First-principles data

Task: estimate the r²SCAN result for a neutral Pt-on-Zr antisite in ZrPt5As [P4/mmm] (28-atom cell).
Answer: average nearest-neighbor outward relaxation at the defect site 0.001 Å and largest displacement of a host atom 0.015 Å

Q: What does r²SCAN give for a neutral v<sub>Cu</sub> center in AgCu<sub>2</sub> [Fd-3m] (24-atom simulation cell)?
A: The average nearest-neighbor outward relaxation at the defect site is -0.072 Å and the largest displacement of a host atom is 0.082 Å.

Task: estimate the r²SCAN result for a neutral V vacancy in VAl4O7 [Cmcm] (48-atom cell).
Answer: average nearest-neighbor outward relaxation at the defect site 0.193 Å and largest displacement of a host atom 0.297 Å

Task: estimate the r²SCAN result for a neutral v<sub>Zn</sub> center in ordered Hg<sub>0.5</sub>Zn<sub>0.5</sub>S<sub>0.5</sub>Se<sub>0.5</sub> [R3m] (28-atom simulation cell).
Answer: average nearest-neighbor outward relaxation at the defect site 0.041 Å and largest displacement of a host atom 0.255 Å

Q: What does r²SCAN give for a neutral Ru vacancy (8-fold site) in Nb2Ru3Al [P4/mmm] (24-atom cell)?
A: The average nearest-neighbor outward relaxation at the defect site is -0.061 Å and the largest displacement of a host atom is 0.095 Å.

Task: estimate the r²SCAN result for a neutral v<sub>Ni</sub> center (site 4 of 4) in TiNi<sub>9</sub>Sb<sub>2</sub> [P4/mmm] (48-atom simulation cell).
Answer: average nearest-neighbor outward relaxation at the defect site -0.015 Å and largest displacement of a host atom 0.108 Å

Q: What does r²SCAN give for a neutral C vacancy (site 2 of 5) in Zr3TiMoC5 [Cm] (30-atom cell)?
A: The average nearest-neighbor outward relaxation at the defect site is 0.124 Å and the largest displacement of a host atom is 0.166 Å.

Task: estimate the r²SCAN result for a neutral Ga-on-As antisite (site 4 of 6) in In6GaPAs6 [Imm2] (28-atom cell).
Answer: average nearest-neighbor outward relaxation at the defect site 0.024 Å and largest displacement of a host atom 0.082 Å

Q: What does r²SCAN give for a neutral Zn<sub>Pt</sub> center in PtZn<sub>7</sub> [Fm-3m] (32-atom simulation cell)?
A: The average nearest-neighbor outward relaxation at the defect site is -0.004 Å and the largest displacement of a host atom is 0.012 Å.

Task: estimate the r²SCAN result for a neutral Y vacancy (site 2 of 3) in Y3Sc2InN6 [P4mm] (48-atom cell).
Answer: average nearest-neighbor outward relaxation at the defect site 0.167 Å and largest displacement of a host atom 0.257 Å

Task: estimate the PBEsol result for a neutral v<sub>Pd</sub> center (next to 4 Fe and 8 Pd) in Fe<sub>2</sub>Pd<sub>7</sub> [Fmmm] (27-atom simulation cell).
Answer: average nearest-neighbor outward relaxation at the defect site -0.058 Å and largest displacement of a host atom 0.108 Å

Task: estimate the r2SCAN+D3(BJ) result for a neutral Se vacancy (site 3 of 4) in TiPt3Se8 [P-3m1] (36-atom cell).
Answer: average nearest-neighbor outward relaxation at the defect site 0.355 Å and largest displacement of a host atom 0.384 Å

Q: What does r²SCAN give for a neutral Sc<sub>Y</sub> center (site 2 of 2) in ordered YSc<sub>1.5</sub>In<sub>0.5</sub>N<sub>3</sub> [Pmm2] (24-atom simulation cell)?
A: The average nearest-neighbor outward relaxation at the defect site is -0.066 Å and the largest displacement of a host atom is 0.077 Å.

Task: estimate the r²SCAN result for a neutral v<sub>Cd</sub> center in ordered Cs<sub>0.5</sub>Rb<sub>0.5</sub>Cd<sub>0.5</sub>Hg<sub>0.5</sub>Sb [P3m1] (24-atom simulation cell).
Answer: average nearest-neighbor outward relaxation at the defect site -0.009 Å and largest displacement of a host atom 0.105 Å

Q: What does r²SCAN give for a neutral K vacancy defect (site 2 of 2) in RbK2LaI6 [R3] (calculated in a cell of 30 atoms)?
A: The average nearest-neighbor outward relaxation at the defect site is 0.067 Å and the largest displacement of a host atom is 0.162 Å.

Task: estimate the r²SCAN result for a neutral v<sub>Hg</sub> center in ordered Cd<sub>0.25</sub>Hg<sub>0.25</sub>Zn<sub>0.5</sub>Se [P1] (32-atom simulation cell).
Answer: average nearest-neighbor outward relaxation at the defect site -0.274 Å and largest displacement of a host atom 0.361 Å